{"formula": "KIrS2", "sg": "P-3m1", "xc": "SevenNet-0 (machine-learned potential)", "shear modulus (VRH average) [GPa]": 25.51, "modulus of elasticity (Hill average) [GPa]": 66.79, "C11 [GPa]": 111.0, "C12 [GPa]": 54.11, "C13 [GPa]": 28.68, "C33 [GPa]": 89.36}
{"formula": "W4S2Se5Te", "sg": "P3m1", "xc": "GFN1-xTB (tight binding)", "shear modulus (VRH average) [GPa]": 45.44, "modulus of elasticity (Hill average) [GPa]": 110.0, "C11 [GPa]": 198.2, "C12 [GPa]": 19.62, "C13 [GPa]": 16.07}
{"formula": "PbSbAsO6", "sg": "P312", "case": "in the unit cell of BaSbAsO6", "xc": "MACE-MPA-0 (machine-learned potential)", "shear modulus (VRH average) [GPa]": 37.25, "modulus of elasticity (Hill average) [GPa]": 95.11, "C11 [GPa]": 193.2, "C12 [GPa]": 83.11, "C13 [GPa]": 20.90, "C33 [GPa]": 84.09}
{"formula": "C7H8O2Te", "sg": "P-1", "xc": "MACE-MPA-0+D3(BJ) (machine-learned potential)", "remark": "doubtful: it relaxed to a cell whose proportions differ from the given one's by over 8%", "shear modulus (VRH average) [GPa]": 5.06, "modulus of elasticity (Hill average) [GPa]": 13.54, "VRH Poisson's ratio": 0.337}
{"formula": "Co3Pt5", "sg": "P4/mmm", "xc": "EAM (force field)", "shear modulus (VRH average) [GPa]": 71.84, "modulus of elasticity (Hill average) [GPa]": 196.8, "C11 [GPa]": 372.6, "C12 [GPa]": 186.1, "C13 [GPa]": 221.6, "C33 [GPa]": 277.1}
{"formula": "Be4CdTe5", "sg": "I-4m2", "xc": "PET-OMat-S+D3(BJ) (machine-learned potential)", "shear modulus (VRH average) [GPa]": 30.51, "modulus of elasticity (Hill average) [GPa]": 77.47, "C11 [GPa]": 103.1, "C12 [GPa]": 21.66, "C13 [GPa]": 41.52, "C33 [GPa]": 89.08}
{"formula": "TaNb2Si2", "sg": "P4/mbm", "xc": "MACE-MPA-0 (machine-learned potential)", "shear modulus (VRH average) [GPa]": 128.6, "modulus of elasticity (Hill average) [GPa]": 325.1, "C11 [GPa]": 383.1, "C12 [GPa]": 159.1, "C13 [GPa]": 159.4, "C33 [GPa]": 347.6}
{"formula": "VPdPt", "sg": "Fmm2", "xc": "PET-OMat-S (machine-learned potential)", "shear modulus (VRH average) [GPa]": 89.39, "modulus of elasticity (Hill average) [GPa]": 234.2, "highest Γ-point phonon frequency of the simulation cell [1/cm]": 231.4, "energy relative to the Pmmm ordering [meV per atom]": -3.821, "VRH Poisson's ratio": 0.310, "longitudinal acoustic velocity (polycrystalline average) [km/s]": 4.926}
{"formula": "NbVO5", "sg": "Cc", "xc": "PET-OMAD-S (machine-learned potential)", "shear modulus (VRH average) [GPa]": 59.09, "modulus of elasticity (Hill average) [GPa]": 149.3, "VRH Poisson's ratio": 0.264, "longitudinal acoustic velocity (polycrystalline average) [km/s]": 6.225, "speed of sound (shear waves, polycrystal) [km/s]": 3.527, "Debye temperature derived from elastic moduli [K]": 522.2}
{"formula": "Sn4CdSe2Te3", "sg": "R3m", "xc": "MACE-MPA-0 (machine-learned potential)", "shear modulus (VRH average) [GPa]": 13.06, "modulus of elasticity (Hill average) [GPa]": 34.65, "C11 [GPa]": 55.49, "C12 [GPa]": 29.23, "C13 [GPa]": 24.18, "C33 [GPa]": 39.59}
{"formula": "Sc4SiTe3", "sg": "Pm-3m", "xc": "MACE-MPA-0 (machine-learned potential)", "shear modulus (VRH average) [GPa]": 38.26, "modulus of elasticity (Hill average) [GPa]": 95.26, "C11 [GPa]": 149.9, "C12 [GPa]": 18.41, "C44 [GPa]": 26.19, "VRH Poisson's ratio": 0.245}
{"formula": "Pb3SnS4", "sg": "Cmmm", "case": "in the unit cell of Pb3SnSe4", "xc": "r2SCAN", "shear modulus (VRH average) [GPa]": 26.32, "modulus of elasticity (Hill average) [GPa]": 63.68, "VRH Poisson's ratio": 0.209, "longitudinal acoustic velocity (polycrystalline average) [km/s]": 3.393, "speed of sound (shear waves, polycrystal) [km/s]": 2.057}
{"formula": "Cd2NiC10N4O8H14Cl4", "sg": "P-1", "xc": "r2SCAN", "shear modulus (VRH average) [GPa]": 8.49, "modulus of elasticity (Hill average) [GPa]": 22.38, "largest atomic spin magnetic moment [μ_B]": 1.684, "VRH Poisson's ratio": 0.318, "longitudinal acoustic velocity (polycrystalline average) [km/s]": 3.680, "speed of sound (shear waves, polycrystal) [km/s]": 1.902}
{"formula": "Cd2PbO4", "sg": "Pbam", "xc": "SevenNet-l3i5 (machine-learned potential)", "shear modulus (VRH average) [GPa]": 33.46, "modulus of elasticity (Hill average) [GPa]": 91.05, "VRH Poisson's ratio": 0.360, "longitudinal acoustic velocity (polycrystalline average) [km/s]": 4.291, "speed of sound (shear waves, polycrystal) [km/s]": 2.004, "Debye temperature derived from elastic moduli [K]": 277.9}
{"formula": "Mg3Si2GeP6", "sg": "C2", "xc": "SevenNet-l3i5 (machine-learned potential)", "shear modulus (VRH average) [GPa]": 22.95, "modulus of elasticity (Hill average) [GPa]": 61.75, "VRH Poisson's ratio": 0.346, "longitudinal acoustic velocity (polycrystalline average) [km/s]": 6.276, "speed of sound (shear waves, polycrystal) [km/s]": 3.049, "Debye temperature derived from elastic moduli [K]": 365.5}
{"formula": "Mg3La3RuPd2", "sg": "P-62m", "xc": "PET-OMat-S (machine-learned potential)", "shear modulus (VRH average) [GPa]": 15.48, "modulus of elasticity (Hill average) [GPa]": 42.75, "C11 [GPa]": 71.62, "C12 [GPa]": 50.20, "C13 [GPa]": 55.38, "C33 [GPa]": 75.57}
{"formula": "Ba4SrPbN2Bi2", "sg": "Cmmm", "xc": "SevenNet-0 (machine-learned potential)", "shear modulus (VRH average) [GPa]": 16.14, "modulus of elasticity (Hill average) [GPa]": 42.34, "VRH Poisson's ratio": 0.312, "longitudinal acoustic velocity (polycrystalline average) [km/s]": 3.035, "speed of sound (shear waves, polycrystal) [km/s]": 1.587, "Debye temperature derived from elastic moduli [K]": 164.1}
{"formula": "Zn2HgTe3", "sg": "P1", "xc": "Stillinger-Weber (force field)", "shear modulus (VRH average) [GPa]": 14.10, "modulus of elasticity (Hill average) [GPa]": 39.30, "VRH Poisson's ratio": 0.394, "longitudinal acoustic velocity (polycrystalline average) [km/s]": 3.404, "speed of sound (shear waves, polycrystal) [km/s]": 1.424, "Debye temperature derived from elastic moduli [K]": 157.1}
{"formula": "SiCl3", "sg": "R-3", "xc": "r2SCAN+D3(BJ)", "shear modulus (VRH average) [GPa]": 4.71, "modulus of elasticity (Hill average) [GPa]": 11.86, "C11 [GPa]": 17.55, "C12 [GPa]": 4.24, "C13 [GPa]": 2.29}
{"formula": "Ta6GeSb", "sg": "Pm-3", "xc": "MACE-MPA-0 (machine-learned potential)", "shear modulus (VRH average) [GPa]": 77.96, "modulus of elasticity (Hill average) [GPa]": 209.6, "C11 [GPa]": 352.5, "C12 [GPa]": 159.6, "C44 [GPa]": 67.59, "VRH Poisson's ratio": 0.344}
{"formula": "RbAgSiCl6", "sg": "P312", "xc": "SevenNet-0+D3(BJ) (machine-learned potential)", "shear modulus (VRH average) [GPa]": 3.86, "modulus of elasticity (Hill average) [GPa]": 10.75, "C11 [GPa]": 26.90, "C12 [GPa]": 18.90, "C13 [GPa]": 12.26, "C33 [GPa]": 16.76}
{"formula": "TiZnCd2", "sg": "P4/mmm", "case": "in the unit cell of TiZnIn2", "xc": "HSE06", "remark": "doubtful: differences from other cells or methods may come from unequal k-meshes, smearings or other settings", "shear modulus (VRH average) [GPa]": 39.11, "modulus of elasticity (Hill average) [GPa]": 100.0, "C11 [GPa]": 110.5, "C12 [GPa]": 46.52, "C13 [GPa]": 63.46, "C33 [GPa]": 114.2}
{"formula": "Nb4HgC2As", "sg": "P-6m2", "xc": "PET-OMAD-S (machine-learned potential)", "shear modulus (VRH average) [GPa]": 93.71, "modulus of elasticity (Hill average) [GPa]": 239.0, "C11 [GPa]": 284.3, "C12 [GPa]": 99.69, "C13 [GPa]": 133.8, "C33 [GPa]": 295.1}
{"formula": "TlGaO2", "sg": "Ima2", "xc": "MACE-MPA-0 (machine-learned potential)", "shear modulus (VRH average) [GPa]": 18.62, "modulus of elasticity (Hill average) [GPa]": 50.87, "VRH Poisson's ratio": 0.366, "longitudinal acoustic velocity (polycrystalline average) [km/s]": 3.393, "speed of sound (shear waves, polycrystal) [km/s]": 1.560, "Debye temperature derived from elastic moduli [K]": 205.1}